Relaxed structures from a DFT study of interstitial H near the interface of SiO2 on Si(110)

They can include metastable forms and reference structures, such as a clean host or a free molecule. Learned potentials proposed many of the starting structures, and made any amorphous part.

A periodic cell (H13O146Si304, charge +1), relaxed in HSE06:
463
Lattice="10.8886 11.5491 0 -10.8886 11.5491 0 -0.1241 0.8352 31.0585" pbc="T T T"
Si 1.522 15.637 0.548
Si 1.543 4.08 0.551
Si -9.359 11.866 0.627
Si 1.513 11.86 0.642
Si -2.921 17.639 0.645
Si 2.874 6.039 0.696
Si -2.929 6.084 0.66
Si 1.448 7.892 0.685
Si -8.148 9.867 0.733
Si 2.732 9.863 0.732
Si -2.946 13.716 0.651
Si 7.929 13.718 0.658
Si 2.863 17.592 0.688
Si 1.446 19.454 0.681
Si -2.825 9.927 0.82
Si 8.072 9.945 0.806
Si -7.958 13.745 0.801
Si 2.912 13.748 0.795
Si -4.204 8.034 0.879
Si 6.698 8.044 0.858
Si -4.251 11.769 0.855
Si 6.627 11.771 0.865
Si -4.202 15.688 0.863
Si 6.673 15.688 0.876
Si 0.032 4.116 2.439
Si 0.03 15.668 2.448
Si 0.017 0.299 2.493
Si -1.38 2.202 2.453
Si -1.367 6.039 2.464
Si 0.015 11.845 2.51
Si -1.377 13.75 2.455
Si -1.364 17.593 2.457
Si -0.004 7.956 2.558
Si -1.343 9.906 2.628
Si -0.002 19.511 2.556
Si -1.342 21.46 2.621
Si 4.08 6.042 2.711
Si -6.887 9.884 2.719
Si 3.998 9.882 2.715
Si 4.064 17.589 2.711
Si -5.509 7.99 2.794
Si 5.391 7.997 2.778
Si -5.532 11.797 2.785
Si 5.343 11.8 2.79
Si -6.813 13.756 2.814
Si 4.056 13.758 2.814
Si -5.476 15.674 2.794
Si 5.398 15.673 2.804
Si 1.29 4.128 4.476
Si -2.7 6.041 4.468
Si 1.298 7.963 4.537
Si -9.594 11.833 4.508
Si 1.294 11.829 4.517
Si -2.701 13.746 4.462
Si 8.184 13.747 4.461
Si 1.285 15.678 4.487
Si -2.696 17.596 4.461
Si 1.298 19.517 4.536
Si 2.656 6.045 4.562
Si -4.059 7.968 4.611
Si 6.833 7.973 4.601
Si -8.254 9.899 4.593
Si -2.705 9.896 4.563
Si 2.634 9.895 4.593
Si 8.184 9.903 4.557
Si -4.061 11.818 4.591
Si 6.82 11.821 4.592
Si -8.252 13.756 4.625
Si 2.631 13.756 4.633
Si -4.044 15.674 4.605
Si 6.836 15.672 4.613
Si 2.649 17.595 4.568
Si -1.39 2.198 6.424
Si -0.039 4.126 6.425
Si -1.393 6.048 6.434
Si -1.389 13.745 6.425
Si -0.043 15.677 6.435
Si -1.391 17.603 6.429
Si -0.035 0.278 6.454
Si 4.058 6.045 6.461
Si -5.468 7.969 6.498
Si -0.036 7.966 6.474
Si 5.423 7.972 6.487
Si -6.833 9.9 6.477
Si -1.383 9.893 6.495
Si 4.054 9.899 6.475
Si -5.465 11.826 6.482
Si -0.038 11.822 6.458
Si 5.419 11.828 6.487
Si -6.831 13.753 6.497
Si 4.052 13.754 6.505
Si -5.459 15.674 6.483
Si 5.426 15.673 6.498
Si 4.053 17.593 6.467
Si -0.037 19.522 6.472
Si -1.383 21.451 6.492
Si 1.335 4.125 8.352
Si -2.764 6.049 8.36
Si 2.702 6.046 8.383
Si -4.125 7.97 8.426
Si 1.342 7.969 8.388
Si 6.767 7.978 8.413
Si -8.186 9.9 8.405
Si -2.764 9.892 8.4
Si 2.7 9.897 8.402
Si 8.124 9.903 8.398
Si -9.548 11.825 8.376
Si -4.117 11.822 8.403
Si 1.338 11.822 8.376
Si 6.765 11.828 8.409
Si -2.76 13.748 8.35
Si 8.129 13.749 8.353
Si -8.19 13.751 8.408
Si 2.691 13.752 8.416
Si -4.114 15.675 8.396
Si 1.33 15.676 8.365
Si 6.769 15.672 8.415
Si -2.763 17.604 8.351
Si 2.695 17.598 8.389
Si 1.34 19.527 8.386
Si -1.395 2.199 10.273
Si -0.036 4.126 10.271
Si -1.397 6.05 10.277
Si 4.058 6.052 10.307
Si -0.026 7.967 10.31
Si 5.412 7.982 10.337
Si -6.835 9.897 10.338
Si -1.391 9.887 10.308
Si 4.048 9.901 10.334
Si -10.919 11.826 10.298
Si -5.476 11.82 10.321
Si -0.039 11.817 10.29
Si 5.401 11.829 10.327
Si -6.835 13.747 10.329
Si -1.392 13.746 10.268
Si 4.039 13.753 10.341
Si -5.477 15.673 10.306
Si -0.043 15.68 10.286
Si 5.406 15.673 10.332
Si -1.393 17.612 10.266
Si 4.048 17.597 10.316
Si -0.03 19.535 10.305
Si -1.396 21.458 10.31
Si -5.479 7.971 10.354
Si 1.324 4.129 12.195
Si -2.754 6.047 12.205
Si 2.69 6.049 12.218
Si 1.327 7.971 12.246
Si -2.743 9.88 12.234
Si 8.139 9.922 12.238
Si -9.565 11.818 12.232
Si -4.101 11.803 12.225
Si 1.311 11.814 12.219
Si 6.753 11.834 12.247
Si -8.214 13.746 12.234
Si -2.754 13.739 12.189
Si 8.13 13.748 12.198
Si 2.651 13.752 12.244
Si -4.097 15.677 12.198
Si 1.306 15.687 12.223
Si 6.77 15.672 12.243
Si -2.756 17.618 12.184
Si 2.677 17.602 12.225
Si 1.329 19.534 12.235
Si -4.121 7.969 12.283
Si 6.779 7.999 12.256
Si -8.196 9.904 12.263
Si 2.675 9.903 12.25
Si -1.372 2.196 14.093
Si -0.023 4.12 14.119
Si -1.393 6.051 14.118
Si 4.078 6.066 14.117
Si -5.469 11.813 14.133
Si -0.036 11.795 14.146
Si -6.815 13.727 14.122
Si -1.373 13.722 14.09
Si -5.48 15.657 14.088
Si -0.077 15.683 14.137
Si -1.401 17.639 14.098
Si 4.043 17.599 14.137
Si -5.501 7.976 14.215
Si -0.018 7.959 14.186
Si 5.376 8.016 14.157
Si -6.853 9.902 14.21
Si -1.398 9.867 14.165
Si 4.01 9.917 14.194
Si 5.366 11.851 14.162
Si 3.991 13.766 14.171
Si 5.383 15.659 14.153
Si -0.027 19.547 14.162
Si -1.394 21.462 14.166
Si -0.011 23.382 14.173
Si 1.473 4.098 15.944
Si -2.904 17.664 15.892
Si -2.829 6.043 15.976
Si 2.735 6.051 16.031
Si -2.826 9.87 16.042
Si 8.056 9.911 16.035
Si -4.115 11.825 16.048
Si 6.767 11.863 16.043
Si -2.68 13.71 16.018
Si 8.197 13.75 16.016
Si -4.077 15.636 15.956
Si 6.768 15.639 16.046
Si 2.678 17.62 16.046
Si 6.624 8.034 16.146
Si 1.325 11.818 16.071
Si -9.531 11.878 16.112
Si -8.059 13.741 16.1
Si 2.662 13.771 16.13
Si 1.288 15.743 16.057
Si 1.32 19.549 16.103
Si 1.307 7.948 16.151
Si -4.213 7.965 16.195
Si -8.203 9.924 16.166
Si 2.675 9.883 16.158
Si 0.166 4.158 17.825
Si -1.396 5.89 17.784
Si -1.268 2.313 17.913
Si -1.492 9.829 17.945
Si -1.259 13.561 17.931
Si -5.288 15.708 17.933
Si -1.834 17.983 17.89
Si -1.481 21.532 17.929
Si 4.066 5.954 17.968
Si -0.197 7.882 18.001
Si -0.012 11.608 17.991
Si -5.409 11.781 18.012
Si 5.449 11.801 17.985
Si 4.096 13.733 18.019
Si -6.652 13.775 18.041
Si 5.448 15.648 18.003
Si 4.006 17.514 17.97
Si -0.14 19.555 17.957
Si -0.041 23.373 18.023
Si 0.076 15.466 18.06
Si -5.633 7.924 18.174
Si 5.248 7.949 18.159
Si -6.905 9.979 18.168
Si 3.985 9.981 18.151
O -1.435 16.366 18.5
H -2.797 18.376 18.94
O -2.305 5.486 19.104
O 8.594 14.293 19.129
O -4.091 15.882 19.104
H 3.244 13.734 19.245
H -7.544 13.826 19.236
O -2.234 13.977 19.23
O 0.985 4.307 19.258
O 3.15 5.806 19.318
O -2.349 10.007 19.345
O 8.544 10.114 19.33
O -4.417 11.658 19.318
O 6.426 11.712 19.306
O 3.039 17.42 19.297
O 0.868 11.522 19.37
O -10.058 11.581 19.397
O 6.367 15.658 19.376
O 0.972 15.783 19.375
O -7.774 10.302 19.542
Si -2.592 15.516 19.511
O -4.841 7.634 19.605
O 6.04 7.693 19.598
O 3.155 10.28 19.553
Si -2.937 4.119 19.701
Si 1.907 5.263 20.186
Si -3.438 10.779 20.25
Si 7.435 10.865 20.235
Si 1.881 16.839 20.237
Si 0.309 7.877 20.287
Si 0.274 19.46 20.256
Si -9.142 10.647 20.354
Si 1.784 10.619 20.359
O 1.084 6.527 20.75
O 1.101 9.214 20.744
O 0.973 18.072 20.739
O 1.071 20.778 20.732
H -1.005 7.895 20.949
H -1.073 19.49 20.851
O -2.197 15.979 20.965
Si -4.805 8.149 21.133
Si 6.109 8.207 21.125
O -4.242 9.662 21.091
O 6.673 9.717 21.076
O -2.603 4.122 21.254
O -2.758 11.8 21.298
O 8.083 11.904 21.283
O 2.432 4.426 21.446
O 2.482 16.079 21.504
O -8.994 11.429 21.744
O 1.929 11.448 21.724
O -6.284 8.199 21.8
O 4.641 8.243 21.808
O -3.933 7.18 22.109
O -3.873 18.781 22.068
O -5.972 15.452 22.212
O 3.059 13.642 22.34
O -7.815 13.586 22.362
O 4.932 15.507 22.363
Si -7.554 15.17 22.482
Si 3.343 15.218 22.541
Si -2.062 16.226 22.555
Si -2.172 4.595 22.716
O -4.247 13.548 22.661
O -1.717 6.156 22.791
Si -3.179 12.345 22.76
Si 7.695 12.38 22.781
O 6.606 13.561 22.784
O -1.641 17.775 22.789
Si 2.057 12.519 22.927
Si -8.844 12.491 22.951
O -0.942 3.708 23.238
Si -4.787 14.963 23.21
O -0.938 15.256 23.152
O -3.519 15.967 23.214
Si -2.802 7.257 23.289
Si -2.773 18.836 23.279
O 0.69 1.683 23.429
Si -6.464 8.323 23.407
Si 4.455 8.352 23.413
O -2.502 8.854 23.437
O 0.682 13.234 23.393
Si 6.076 14.956 23.383
O 7.005 11.156 23.542
O -1.874 12.826 23.547
O -2.462 20.423 23.469
O -3.536 4.38 23.58
O -3.893 11.163 23.56
O 9.023 12.811 23.56
O -7.707 9.262 23.77
O 3.227 9.308 23.777
Si -0.698 13.848 23.931
Si -0.697 2.284 23.97
O 2.997 4.018 24.019
O 4.107 6.878 23.997
O -5.089 8.92 24.033
O 4.101 18.402 24.017
O 5.84 8.913 24.05
O 2.931 15.562 24.073
Si -3.681 9.707 24.19
Si 7.235 9.725 24.205
O 2.665 11.788 24.239
O -8.24 11.746 24.254
O 0.806 10.065 24.646
O 0.771 21.587 24.646
H 0.388 9.208 24.722
O -5.445 14.889 24.699
H 0.347 20.731 24.699
Si -8.521 10.237 24.773
Si 2.4 10.28 24.773
O 5.346 14.811 24.829
O -3.055 18.364 24.819
O -3.042 6.838 24.853
Si -6.899 15.341 25.287
Si 3.901 15.326 25.358
Si 3.622 6.686 25.534
O -0.782 14.115 25.53
O -0.784 2.528 25.573
Si 3.602 18.231 25.552
O 2.018 6.913 25.662
O -3.301 9.926 25.74
O 2 18.486 25.661
O 7.609 9.967 25.752
O -0.586 7.152 25.932
O -0.602 18.681 25.928
O -1.803 4.879 26.148
O 4.064 5.219 26.051
Si -2.065 6.472 26.097
O -1.849 16.421 26.12
O 4.002 16.764 26.1
Si -2.087 18.016 26.077
O -8.014 10.001 26.295
O 2.912 10.044 26.295
H -4.213 12.252 26.293
H 6.614 12.27 26.259
O -7.487 14.21 26.268
O 3.277 14.21 26.323
O -6.521 7.825 26.381
O 4.371 7.838 26.367
Si 0.818 7.027 26.737
Si -1.425 14.988 26.735
Si 0.801 18.576 26.739
Si -1.413 3.434 26.759
Si -4.112 10.879 26.786
Si 6.78 10.916 26.787
O 5.354 10.235 27.022
O -5.571 10.257 26.976
Si -6.808 9.258 27.077
Si 4.094 9.264 27.08
O -2.745 7.032 27.447
O -2.739 14.339 27.433
O 8.147 14.353 27.446
O -2.768 18.588 27.422
O 1.386 12.844 27.609
O -9.44 12.855 27.557
O 0.866 5.776 27.722
O 1.032 8.315 27.673
Si -8.162 13.833 27.683
O 0.882 17.319 27.717
O 0.996 19.859 27.681
Si 2.66 13.819 27.75
O -0.367 3.565 27.987
O -0.39 15.136 27.97
O -3.382 10.851 28.223
O 7.533 10.959 28.211
O 2.234 3.649 28.406
O -1.005 12.009 28.382
O 9.933 12.059 28.365
O -1.177 9.412 28.524
O 2.186 15.175 28.499
O -1.185 21.016 28.525
Si 0.838 4.441 28.598
O -7.024 8.881 28.637
O 3.858 8.866 28.633
O -7.096 13.049 28.614
O 3.754 13.036 28.649
Si 0.804 16.001 28.618
O -3.511 4.954 28.733
Si -10.273 12.133 28.74
O -3.473 16.502 28.721
Si -3.469 6.549 28.802
Si 0.558 12.107 28.781
Si -3.407 14.907 28.8
Si 7.46 14.908 28.805
Si -3.468 18.099 28.79
O -4.976 7.137 28.88
Si 0.386 9.17 28.865
O 1.135 10.603 28.946
Si -1.942 10.787 28.9
Si 8.969 10.862 28.892
O -4.929 14.406 28.896
O 5.941 14.388 28.889
O -4.982 18.666 28.875
Si 0.376 20.749 28.859
O 1.158 22.166 28.91
Si -6.127 7.982 29.648
Si 4.763 7.975 29.642
Si -6.064 13.617 29.714
Si 4.81 13.611 29.724
O -2.599 6.98 30.112
O -2.56 14.474 30.123
O 8.306 14.478 30.128
O -2.596 18.541 30.094
O 0.621 4.799 30.158
O -10.126 12.886 30.168
O 0.689 12.863 30.206
O 0.563 16.379 30.171
O 0.514 8.488 30.319
O 0.497 20.079 30.32
O 3.762 18.538 30.446
O 3.769 6.987 30.453
O -2.056 10.864 30.502
O 8.844 10.939 30.495
O 5.523 8.981 30.647
O 5.524 12.448 30.586
O -5.354 12.452 30.576
O -5.378 8.98 30.668
H -7.326 10.704 30.655
H 3.554 10.701 30.653
O -6.886 14.583 30.715
O 4.004 14.585 30.73
H -5.286 16.571 30.791
H 5.59 16.576 30.804

A periodic cell (H13O146Si304, net moment 1 μB), relaxed in HSE06:
463
Lattice="10.8886 11.5491 0 -10.8886 11.5491 0 -0.1241 0.8352 31.0585" pbc="T T T"
Si 1.528 15.643 0.549
Si 1.527 4.092 0.55
Si -9.376 11.862 0.642
Si 1.51 11.862 0.642
Si 2.87 6.045 0.692
Si -2.928 6.085 0.655
Si 1.444 7.898 0.691
Si -8.156 9.866 0.736
Si 2.731 9.866 0.734
Si -2.957 13.715 0.654
Si 7.931 13.713 0.654
Si -2.926 17.634 0.651
Si 2.869 17.595 0.695
Si 1.443 19.448 0.691
Si -2.828 9.931 0.82
Si 8.063 9.932 0.821
Si -7.976 13.749 0.793
Si 2.911 13.749 0.792
Si -4.203 8.036 0.874
Si 6.69 8.036 0.876
Si -4.262 11.768 0.855
Si 6.626 11.767 0.856
Si -4.211 15.687 0.87
Si 6.677 15.685 0.872
Si 0.031 4.119 2.445
Si 0.032 15.667 2.445
Si 0.016 0.298 2.51
Si -1.379 2.201 2.453
Si -1.367 6.042 2.461
Si 0.013 11.847 2.509
Si -1.379 13.751 2.453
Si -1.366 17.59 2.461
Si -0.004 7.959 2.562
Si -1.345 9.908 2.627
Si -0.004 19.508 2.563
Si -1.343 21.458 2.628
Si 4.074 6.04 2.71
Si -6.889 9.882 2.718
Si 3.999 9.882 2.716
Si 4.074 17.589 2.712
Si -5.505 7.993 2.791
Si 5.385 7.992 2.791
Si -5.54 11.799 2.785
Si 5.347 11.799 2.785
Si -6.826 13.758 2.808
Si 4.06 13.758 2.808
Si -5.483 15.672 2.8
Si 5.405 15.671 2.802
Si 1.29 4.128 4.48
Si -2.696 6.043 4.466
Si 1.3 7.964 4.539
Si -9.59 11.831 4.517
Si 1.297 11.83 4.515
Si -2.7 13.746 4.461
Si 8.189 13.746 4.461
Si 1.29 15.677 4.482
Si -2.695 17.592 4.468
Si 1.301 19.513 4.539
Si 2.655 6.045 4.564
Si -4.054 7.97 4.608
Si 6.835 7.97 4.608
Si -8.251 9.896 4.596
Si -2.703 9.899 4.562
Si 2.637 9.896 4.594
Si 8.186 9.9 4.563
Si -4.063 11.82 4.588
Si 6.825 11.82 4.587
Si -8.251 13.757 4.628
Si 2.636 13.756 4.628
Si -4.046 15.672 4.609
Si 6.843 15.671 4.611
Si 2.656 17.593 4.565
Si -1.384 2.195 6.423
Si -0.036 4.126 6.428
Si -1.387 6.05 6.431
Si -1.385 13.745 6.423
Si -0.036 15.675 6.431
Si -1.387 17.599 6.436
Si -0.03 0.274 6.46
Si 4.062 6.044 6.46
Si -5.461 7.969 6.495
Si -0.031 7.968 6.475
Si 5.429 7.97 6.494
Si -6.827 9.898 6.477
Si -1.378 9.897 6.493
Si 4.061 9.898 6.475
Si -5.461 11.826 6.483
Si -0.031 11.823 6.458
Si 5.427 11.826 6.483
Si -6.826 13.753 6.497
Si 4.061 13.752 6.496
Si -5.454 15.674 6.492
Si 5.435 15.672 6.494
Si 4.062 17.592 6.462
Si -0.03 19.517 6.476
Si -1.377 21.446 6.494
Si 1.343 4.124 8.351
Si 2.708 6.047 8.383
Si -2.755 6.05 8.357
Si -4.115 7.972 8.421
Si 1.35 7.971 8.385
Si 6.775 7.973 8.419
Si -8.177 9.896 8.406
Si -2.756 9.896 8.398
Si 2.71 9.897 8.402
Si 8.135 9.896 8.401
Si -9.538 11.822 8.377
Si -4.112 11.824 8.403
Si 1.349 11.823 8.374
Si 6.777 11.822 8.402
Si -2.753 13.749 8.35
Si 8.138 13.746 8.351
Si -8.183 13.75 8.408
Si 2.704 13.75 8.407
Si -4.109 15.674 8.407
Si 1.341 15.674 8.357
Si 6.781 15.671 8.41
Si -2.753 17.6 8.365
Si 2.709 17.594 8.385
Si 1.352 19.52 8.386
Si -1.379 2.195 10.266
Si -0.026 4.126 10.269
Si -1.383 6.054 10.269
Si 4.064 6.051 10.307
Si -5.466 7.973 10.348
Si -0.016 7.973 10.307
Si 5.425 7.974 10.345
Si -6.826 9.896 10.338
Si -1.378 9.895 10.303
Si 4.062 9.896 10.334
Si -10.907 11.819 10.296
Si -5.47 11.821 10.322
Si -0.025 11.823 10.289
Si 5.419 11.821 10.32
Si -6.828 13.748 10.328
Si -1.382 13.749 10.265
Si 4.059 13.747 10.326
Si -5.469 15.674 10.321
Si -0.025 15.677 10.279
Si 5.42 15.671 10.325
Si -1.382 17.604 10.284
Si 4.064 17.597 10.31
Si -0.012 19.522 10.309
Si -1.374 21.443 10.307
Si 1.332 4.131 12.195
Si -2.738 6.053 12.194
Si 2.696 6.052 12.216
Si 1.336 7.977 12.243
Si -2.727 9.894 12.228
Si 2.688 9.906 12.249
Si 8.167 9.895 12.233
Si -9.555 11.812 12.23
Si -4.093 11.811 12.226
Si 1.325 11.819 12.218
Si 6.796 11.808 12.223
Si -8.209 13.745 12.229
Si -2.743 13.745 12.187
Si 2.681 13.746 12.228
Si 8.147 13.74 12.186
Si -4.092 15.678 12.222
Si 1.333 15.68 12.209
Si 6.797 15.672 12.227
Si -2.733 17.605 12.218
Si 2.7 17.599 12.221
Si 1.341 19.523 12.245
Si -4.098 7.981 12.27
Si 6.793 7.984 12.266
Si -8.187 9.897 12.264
Si -1.361 2.188 14.084
Si -0.024 4.12 14.114
Si -1.384 6.058 14.109
Si 4.083 6.074 14.114
Si -5.464 11.822 14.136
Si -0.022 11.814 14.147
Si 5.426 11.818 14.133
Si -6.812 13.734 14.114
Si -1.361 13.741 14.083
Si 4.079 13.729 14.111
Si -5.477 15.667 14.12
Si -0.02 15.671 14.134
Si 5.418 15.658 14.133
Si -1.378 17.608 14.144
Si 4.091 17.609 14.119
Si -5.469 7.991 14.201
Si -0.016 7.973 14.178
Si 5.395 8.015 14.172
Si -6.841 9.903 14.209
Si -1.386 9.887 14.162
Si 4.027 9.915 14.19
Si -0.014 19.524 14.177
Si -1.384 21.438 14.172
Si -0.014 23.364 14.16
Si 1.467 4.1 15.938
Si -2.815 6.053 15.969
Si 2.717 6.059 16.01
Si -2.812 9.902 16.041
Si 6.796 11.845 16.039
Si -4.101 11.853 16.045
Si -2.677 13.749 16.005
Si 8.213 13.746 16.009
Si -4.094 15.647 16.009
Si 6.793 15.64 16.033
Si 1.458 15.653 15.968
Si -2.858 17.632 15.965
Si 2.73 17.602 16.015
Si 1.304 7.963 16.141
Si 2.669 9.897 16.144
Si 8.082 9.889 16.055
Si 1.341 11.845 16.072
Si -9.542 11.855 16.093
Si -8.092 13.722 16.066
Si 2.782 13.713 16.052
Si 1.332 19.506 16.118
Si -4.186 7.985 16.186
Si 6.652 8.004 16.156
Si -8.209 9.899 16.157
Si 0.175 4.194 17.833
Si -1.384 5.935 17.783
Si -1.248 2.334 17.903
Si 4.034 5.962 17.944
Si -1.467 9.956 17.939
Si -1.253 13.819 17.902
Si 0.157 15.696 17.867
Si -1.439 21.519 17.947
Si -0.211 7.956 17.985
Si -5.424 11.791 17.993
Si -0.024 11.796 17.996
Si 5.468 11.788 17.978
Si -6.724 13.748 18.008
Si 4.137 13.725 17.989
Si -5.376 15.675 17.97
Si 5.47 15.651 17.987
Si 4.04 17.519 17.953
Si -1.906 18.022 18.024
Si -0.135 19.525 17.968
Si -0.035 23.387 18.017
Si 5.226 7.946 18.142
Si -6.902 9.978 18.149
Si 3.973 9.99 18.135
Si -5.612 7.935 18.156
H -2.899 18.922 18.667
O -2.291 5.507 19.099
O 8.607 14.308 19.117
O -1.875 16.731 19.065
H 3.234 13.736 19.178
H -7.628 13.767 19.195
O -2.289 14.117 19.157
O 0.985 4.332 19.276
O 3.115 5.872 19.3
O -2.332 10.11 19.338
O 8.58 10.108 19.347
O -4.463 11.683 19.324
O 6.444 11.679 19.297
O -4.362 15.761 19.279
O 0.959 15.91 19.29
O 3.101 17.441 19.298
O -10.029 11.627 19.384
O 0.856 11.615 19.375
O 6.384 15.671 19.365
O -7.769 10.299 19.527
O 3.124 10.315 19.523
O -4.815 7.667 19.59
O 5.938 7.67 19.618
Si -2.922 4.135 19.687
Si -2.813 15.556 19.678
Si 1.901 5.311 20.19
Si -3.446 10.841 20.246
Si 7.448 10.836 20.235
Si 1.899 16.877 20.199
Si 0.29 7.919 20.266
Si -9.129 10.676 20.34
Si 1.758 10.671 20.335
Si 0.305 19.48 20.26
O 1.061 6.57 20.747
O 1.062 9.269 20.717
O 1.053 20.832 20.739
O 1.069 18.136 20.769
H -1.026 7.93 20.928
H -1.035 19.476 20.874
Si -4.776 8.179 21.117
Si 6.052 8.2 21.13
O -4.202 9.687 21.088
O 6.676 9.687 21.067
O -2.59 4.128 21.242
O -2.575 15.599 21.248
O -2.808 11.882 21.302
O 8.076 11.884 21.291
O 2.472 16.049 21.448
O 2.465 4.499 21.454
O -8.952 11.466 21.726
O 1.922 11.459 21.727
O -6.253 8.228 21.791
O 4.59 8.287 21.825
O -3.909 7.199 22.091
O -3.968 18.756 22.094
O -5.968 15.505 22.335
O 4.924 15.503 22.34
O -7.83 13.646 22.373
O 3.055 13.642 22.356
Si -7.562 15.229 22.517
Si 3.33 15.224 22.511
Si -2.174 4.591 22.708
Si -2.178 16.13 22.7
O -1.753 17.699 22.741
O -1.711 6.148 22.796
Si -3.205 12.373 22.789
Si 7.685 12.369 22.782
O -4.312 13.541 22.781
O 6.594 13.55 22.779
Si -8.836 12.52 22.941
Si 2.047 12.522 22.934
O -0.951 3.701 23.241
Si -2.792 7.257 23.281
O -0.94 15.28 23.266
Si -2.827 18.802 23.264
O 0.677 1.673 23.425
Si -6.438 8.339 23.396
Si 4.425 8.361 23.431
O -2.47 8.848 23.45
O 0.672 13.232 23.413
Si -4.832 14.948 23.359
Si 6.063 14.952 23.363
O -2.499 20.391 23.436
O 6.999 11.146 23.55
O -3.551 15.918 23.548
O -3.547 4.375 23.561
O -3.873 11.148 23.567
O -1.889 12.841 23.568
O 9.007 12.809 23.568
O -7.668 9.294 23.765
O 3.187 9.297 23.815
Si -0.705 2.277 23.969
O 2.924 4.056 24.048
O 4.093 6.881 24.013
O -5.059 8.906 24.04
Si -0.701 13.842 23.973
O 2.922 15.591 24.043
O 4.101 18.421 24
O 5.809 8.921 24.068
Si -3.654 9.699 24.196
Si 7.222 9.705 24.195
O -8.228 11.774 24.246
O 2.651 11.789 24.247
H 0.396 20.722 24.618
O 0.796 21.591 24.624
H 0.36 9.222 24.69
O 0.773 10.085 24.675
O -3.056 6.833 24.842
Si -8.499 10.262 24.759
Si 2.369 10.289 24.794
O -5.56 14.823 24.809
O 5.329 14.816 24.809
O -3.052 18.369 24.829
Si -7.003 15.349 25.334
Si 3.885 15.341 25.33
Si 3.588 6.697 25.543
Si 3.598 18.244 25.532
O -0.787 2.528 25.575
O -0.776 14.077 25.582
O 1.996 18.503 25.644
O 1.985 6.94 25.652
O 7.613 9.936 25.743
O -3.281 9.921 25.75
O -0.608 7.15 25.943
O -0.603 18.691 25.932
O -1.824 4.876 26.141
O 3.997 5.231 26.088
Si -2.086 6.468 26.09
O -1.825 16.422 26.139
O 3.993 16.775 26.078
Si -2.083 18.015 26.081
O -8.006 10.023 26.288
O 2.877 10.059 26.319
H -4.204 12.251 26.275
H 6.676 12.257 26.276
O -7.633 14.234 26.3
O 3.255 14.229 26.301
O -6.528 7.833 26.372
O 4.335 7.846 26.384
Si 0.798 7.029 26.74
Si 0.804 18.578 26.731
Si -1.427 3.434 26.753
Si -4.103 10.882 26.778
Si 6.787 10.888 26.777
Si -1.423 14.983 26.756
O -5.561 10.257 26.967
O 5.333 10.253 26.97
Si -6.806 9.268 27.066
Si 4.076 9.282 27.08
O -2.769 7.03 27.438
O -2.75 14.348 27.442
O 8.135 14.348 27.44
O -2.767 18.58 27.428
O -9.497 12.844 27.604
O 1.388 12.844 27.606
O 0.875 5.763 27.709
O 1.015 8.304 27.693
Si -8.228 13.828 27.733
Si 2.66 13.825 27.734
O 0.89 17.306 27.692
O 1.009 19.848 27.692
O -0.398 3.581 27.996
O -0.398 15.135 28
O -3.386 10.87 28.223
O 7.506 10.876 28.221
O -1.005 12.018 28.38
O 9.887 12.019 28.38
O 2.185 3.628 28.497
O -1.189 9.421 28.53
O 2.188 15.174 28.499
O -1.19 20.971 28.532
Si 0.802 4.453 28.62
O -7.02 8.892 28.629
O 3.869 8.905 28.642
O -7.126 13.047 28.624
O 3.762 13.042 28.625
Si 0.808 16.005 28.617
O -3.506 4.952 28.737
O -3.507 16.505 28.73
Si -3.478 6.549 28.8
Si -10.325 12.109 28.775
Si 0.559 12.111 28.778
Si -3.428 14.91 28.802
Si 7.459 14.907 28.803
Si -3.477 18.101 28.793
O -4.987 7.13 28.88
Si 0.372 9.174 28.873
O 1.128 10.604 28.946
Si -1.947 10.802 28.901
Si 8.943 10.805 28.901
O -4.948 14.398 28.89
O 5.939 14.395 28.89
O -4.985 18.687 28.875
Si 0.372 20.722 28.871
O 1.131 22.151 28.939
Si -6.132 7.989 29.642
Si 4.76 7.992 29.645
Si -6.08 13.612 29.714
Si 4.808 13.609 29.714
O -2.605 6.986 30.105
O -2.58 14.477 30.124
O 8.308 14.471 30.124
O -2.604 18.536 30.1
O 0.57 4.84 30.172
O -10.191 12.862 30.203
O 0.692 12.865 30.204
O 0.577 16.401 30.167
O 0.496 8.5 30.332
O 0.498 20.051 30.331
O 3.758 7.001 30.443
O 3.753 18.55 30.443
O -2.06 10.883 30.503
O 8.829 10.886 30.503
O -5.365 12.449 30.574
O 5.525 12.446 30.575
O -5.375 8.983 30.662
O 5.518 8.983 30.665
H -7.339 10.704 30.653
H 3.549 10.706 30.653
O -6.891 14.581 30.721
O 3.997 14.578 30.722
H -5.297 16.574 30.8
H 5.59 16.574 30.802
